Simulation summary

| compound | symmetry | case | method | remark | result |
|---|---|---|---|---|---|
| MnAl2Te4 | Fmm2 | -2.4% biaxial strain in the (001) plane, other dimensions held | GGA-PBEsol | doubtful: the gap is so narrow that the bands may be inverted | mh* (harmonic average over directions) 0.322 mₑ |
| chalcopyrite MgSiP2 | - | - | PBE+D3 | - | mh* (harmonic average over directions) 0.331 mₑ |
| GeO2 | I-4m2, no. 119 | - | GGA-PBE | doubtful | mh* (harmonic average over directions) 4.929 mₑ |
| ScGe2SbS5 | P3m1 | - | GLLB-SC | - | mh* (harmonic average over directions) 0.686 mₑ |
| SnGeSi2O8 | P2/m, no. 10 | +1.5% biaxial strain in the (001) plane, other dimensions held | GGA-PBEsol | - | mh* (harmonic average over directions) 1.344 mₑ; E_strained − E_unstrained 7.361 meV per atom; average in-plane normal stress (+ tensile, − compressive) 8.615 GPa |
| Ga3SeS2 | C2/m | +1.6% biaxial strain in the (010) plane | DFT-LDA | - | mh* (harmonic average over directions) 0.306 mₑ |
| HfWO5 | C2, no. 5 | - | mBJ | doubtful | mh* (harmonic average over directions) 3.810 mₑ |
| Be4I5Br3 | P1 | - | DFT-LDA | - | mh* (harmonic average over directions) 3.217 mₑ |
| Ti2N2O | Cmc21 | +1.5% biaxial strain in the (010) plane | GGA-PBE | doubtful | mh* (harmonic average over directions) 1.813 mₑ |
| Sr2LaRuO6 | R-3, no. 148 | -1.5% biaxial strain in the (11-20) plane | vdW-DF | doubtful | mh* (harmonic average over directions) 3.642 mₑ |
| KAuBrI | R3m | at 1.5 GPa | GGA-PBEsol | - | mh* (harmonic average over directions) 0.547 mₑ |
| SrPbTi2O6 | Pmm2, no. 25 | +4.5% shear strain between [001] and [100] | r²SCAN | doubtful: two programs disagree under PBEsol | mh* (harmonic average over directions) 1.050 mₑ |